DFT results

1. hexagonal ErAgSn in #186: r²SCAN mean Bader basin volume (Er) 17.4 Å³, mean Bader basin volume (Ag) 23.4 Å³, mean Bader basin volume (Sn) 28.8 Å³
2. monoclinic Ba3ScU2O9 in #8: r2SCAN+U mean Bader basin volume (Ba) 24.0 Å³, mean Bader basin volume (Sc) 8.4 Å³, mean Bader basin volume (U) 15.5 Å³, mean Bader basin volume (O) 14.6 Å³
3. orthorhombic Sc3Ni in #62: r²SCAN mean Bader basin volume (Sc) 15.1 Å³, mean Bader basin volume (Ni) 32.7 Å³
4. orthorhombic Cs5Nb2S4Cl9 in #71: r2SCAN+rVV10 mean Bader basin volume (Cs) 37.2 Å³, mean Bader basin volume (Nb) 11.8 Å³, mean Bader basin volume (S) 24.0 Å³, mean Bader basin volume (Cl) 31.9 Å³
5. monoclinic Ba2Ag2Zn3 in #12: r²SCAN mean Bader basin volume (Ba) 31.2 Å³, mean Bader basin volume (Ag) 29.4 Å³, mean Bader basin volume (Zn) 23.3 Å³
6. rhombohedral Nb3P6TeO24 in #146: r²SCAN mean Bader basin volume (Nb) 9.4 Å³, mean Bader basin volume (P) 2.8 Å³, mean Bader basin volume (Te) 13.6 Å³, mean Bader basin volume (O) 16.5 Å³
7. hexagonal Th7Os3 in #186: r²SCAN mean Bader basin volume (Th) 27.3 Å³, mean Bader basin volume (Os) 28.2 Å³
8. triclinic C7H6FNS in #2: r2SCAN+rVV10 mean Bader basin volume (C) 10.0 Å³, mean Bader basin volume (H) 5.0 Å³, mean Bader basin volume (N) 16.1 Å³, mean Bader basin volume (S) 29.5 Å³, mean Bader basin volume (F) 16.2 Å³
9. monoclinic Na2CePuS4 in #10: r²SCAN mean Bader basin volume (Na) 9.6 Å³, mean Bader basin volume (Ce) 20.2 Å³, mean Bader basin volume (Pu) 20.7 Å³, mean Bader basin volume (S) 33.7 Å³
10. monoclinic MgPd2 in #12: r²SCAN mean Bader basin volume (Mg) 5.5 Å³, mean Bader basin volume (Pd) 20.3 Å³
11. EuAlTeO6 in P312: r²SCAN mean Bader basin volume (Eu) 15.6 Å³, mean Bader basin volume (Al) 3.2 Å³, mean Bader basin volume (Te) 8.3 Å³, mean Bader basin volume (O) 13.9 Å³
12. rhombohedral Ca4ZnTa3N8 in #166: r²SCAN mean Bader basin volume (Ca) 11.2 Å³, mean Bader basin volume (Zn) 9.6 Å³, mean Bader basin volume (Ta) 10.3 Å³, mean Bader basin volume (N) 13.5 Å³
13. rhombohedral FrGdPo2 in #166: r2SCAN+rVV10 mean Bader basin volume (Fr) 45.5 Å³, mean Bader basin volume (Gd) 20.2 Å³, mean Bader basin volume (Po) 53.1 Å³
14. monoclinic CuCdCl4 in #15: r2SCAN+U+rVV10 mean Bader basin volume (Cu) 11.0 Å³, mean Bader basin volume (Cd) 15.7 Å³, mean Bader basin volume (Cl) 27.4 Å³
15. tetragonal Hf4AuZn in #123: r²SCAN mean Bader basin volume (Hf) 17.9 Å³, mean Bader basin volume (Au) 24.8 Å³, mean Bader basin volume (Zn) 20.2 Å³
16. orthorhombic TaPtTe5 in #63: r2SCAN+rVV10 mean Bader basin volume (Pt) 20.7 Å³, mean Bader basin volume (Ta) 14.9 Å³, mean Bader basin volume (Te) 32.4 Å³
17. tetragonal SrBi2Sb in #123: r2SCAN+rVV10 mean Bader basin volume (Sr) 19.4 Å³, mean Bader basin volume (Bi) 34.0 Å³, mean Bader basin volume (Sb) 35.3 Å³
18. monoclinic Cs3TlCl6 in #14: r2SCAN+rVV10 mean Bader basin volume (Cs) 39.1 Å³, mean Bader basin volume (Tl) 17.5 Å³, mean Bader basin volume (Cl) 35.6 Å³
19. monoclinic K2WF7 in #15: r2SCAN+U mean Bader basin volume (K) 19.7 Å³, mean Bader basin volume (W) 9.3 Å³, mean Bader basin volume (F) 15.1 Å³
20. Ba2FeO4 in P21/c: r2SCAN+U mean Bader basin volume (Ba) 23.8 Å³, mean Bader basin volume (Fe) 8.8 Å³, mean Bader basin volume (O) 15.7 Å³
21. CaMgCu17 in R3m: r²SCAN mean Bader basin volume (Ca) 12.7 Å³, mean Bader basin volume (Mg) 6.7 Å³, mean Bader basin volume (Cu) 13.6 Å³
22. hexagonal FeNi4Rh in #191: r²SCAN mean Bader basin volume (Fe) 10.3 Å³, mean Bader basin volume (Ni) 11.0 Å³, mean Bader basin volume (Rh) 15.0 Å³
23. tetragonal FeCoRh4Ga2 in #123: r²SCAN mean Bader basin volume (Fe) 9.8 Å³, mean Bader basin volume (Co) 10.4 Å³, mean Bader basin volume (Rh) 16.0 Å³, mean Bader basin volume (Ga) 10.8 Å³
24. monoclinic Fr6H5I in #12: r2SCAN+rVV10 mean Bader basin volume (Fr) 48.0 Å³, mean Bader basin volume (H) 21.8 Å³, mean Bader basin volume (I) 58.6 Å³
25. trigonal Rh3SBr7 in #156: r2SCAN+rVV10 mean Bader basin volume (Rh) 14.6 Å³, mean Bader basin volume (S) 22.1 Å³, mean Bader basin volume (Br) 28.4 Å³
26. fluorite-type AuAl2: r²SCAN mean Bader basin volume (Au) 38.4 Å³, mean Bader basin volume (Al) 7.9 Å³
27. orthorhombic Ti3MoAl in #63: r²SCAN mean Bader basin volume (Ti) 12.9 Å³, mean Bader basin volume (Mo) 23.9 Å³, mean Bader basin volume (Al) 18.1 Å³
28. Rb3K3CdBr8 in R-3m: r2SCAN+rVV10 mean Bader basin volume (Rb) 28.8 Å³, mean Bader basin volume (K) 22.1 Å³, mean Bader basin volume (Cd) 17.6 Å³, mean Bader basin volume (Br) 43.7 Å³
29. monoclinic MgIn4Sn in #15: r²SCAN mean Bader basin volume (Mg) 8.5 Å³, mean Bader basin volume (In) 27.8 Å³, mean Bader basin volume (Sn) 34.3 Å³
30. tetragonal Ti6C2N in #136: r²SCAN mean Bader basin volume (Ti) 12.2 Å³, mean Bader basin volume (C) 15.0 Å³, mean Bader basin volume (N) 12.3 Å³
31. monoclinic Pd7Sb3 in #12: r²SCAN mean Bader basin volume (Pd) 16.8 Å³, mean Bader basin volume (Sb) 17.7 Å³
32. C10H8Cl2CuN2 in P-1: r2SCAN+rVV10 mean Bader basin volume (N) 12.7 Å³, mean Bader basin volume (H) 5.9 Å³, mean Bader basin volume (Cu) 11.2 Å³, mean Bader basin volume (C) 10.0 Å³, mean Bader basin volume (Cl) 30.6 Å³